Al(CH3)2 adsorbed on Ni(111); r²SCAN+rVV10//rev-vdW-DF2 (remark: the same calculation in rev-vdW-DF2 missed its lab check; some starts fell apart, so it may be short-lived); formation energy (against Al(s), CH4(g) and H2(g)) -0.11 eV
CH3CH2CHC adsorbed on Al3Sc(111) exposing both Al and Sc atoms; optB88-vdW//rev-vdW-DF2 (remark: the same calculation in rev-vdW-DF2 missed its lab check); formation energy (against CH4(g) and H2(g)) 3.12 eV
CFO adsorbed on W(110); RPBE//rev-vdW-DF2 (remark: the same calculation in rev-vdW-DF2 missed its lab check); formation energy (against H2O(g), CH4(g), HF(g) and H2(g)) 1.59 eV
RuCl(CO)3* on mixed Ru/Si-terminated RuSi(110) (CsCl structure); optB88-vdW//rev-vdW-DF2 (remark: the same calculation in rev-vdW-DF2 missed its lab check; some starts fell apart, so it may be short-lived); formation energy (against Ru(s), CH4(g), H2O(g), HCl(g) and H2(g)) 3.16 eV
TiCl2 on the Si-terminated (111) surface of C54-phase TiSi2; RPBE//rev-vdW-DF2 (remark: the same calculation in rev-vdW-DF2 missed its lab check; some starts fell apart, so it may be short-lived); formation energy (against Ti(s), HCl(g) and H2(g)) -2.88 eV
Al(C2H5)3Cl adsorbed on NiAl(110) exposing both Al and Ni atoms; r²SCAN+rVV10//rev-vdW-DF2 (remark: the same calculation in rev-vdW-DF2 missed its lab check); formation energy (against Al(s), CH4(g), HCl(g) and H2(g)) 2.64 eV
SiClN(C(CH3)(NCH3))(CH3) adsorbed on Ni/Si-terminated NiSi(111); rev-vdW-DF2 (remark: this method missed its lab check; some starts fell apart, so it may be short-lived); formation energy (against CH4(g), NH3(g), SiH4(g), HCl(g) and H2(g)) 1.28 eV
an interstitial O2 molecule in amorphous In-Ga oxide (In:Ga = 1:5), at a site beside a void where it rests at charge 0 as a triplet O2 molecule, with O bonded to no metal, and O bonded to no metal, Fermi level at the conduction band minimum, against O2 gas; HISS (remark: a learned potential made the glass; not checked against measurements, and a related check on crystals missed; without dispersion; one site in one model; includes a lasting rearrangement of the glass); formation energy (charge -2) -1.90 eV
N_O in a-In2O3, O site whose first shell was In at 2.06, 2.08, 2.19 and 2.24 Å, electron chemical potential at the CBM, atomic chemical potentials set by ½N2 and ½O2; r²SCAN (remark: a learned potential made the glass; not checked against measurements, and a related check on crystals missed; one site in one model); formation energy (charge +1) 5.49 eV; formation energy (charge -1) 4.71 eV
cyclic CH(SiCl)CHCHCHCH adsorbed on the Si-terminated TiSi(210) surface (lattice parameters b < c < a); optB88-vdW//rev-vdW-DF2 (remark: the same calculation in rev-vdW-DF2 missed its lab check); formation energy (against HCl(g), SiH4(g), CH4(g) and H2(g)) 3.59 eV
Rh(CH2CHCH) on Rh(211); optB88-vdW//rev-vdW-DF2 (remark: the same calculation in rev-vdW-DF2 missed its lab check); formation energy (against Rh(s), CH4(g) and H2(g)) 2.32 eV
NH on Cu(111); rev-vdW-DF2 (remark: this method missed its lab check); formation energy (against NH3(g) and H2(g)) 0.68 eV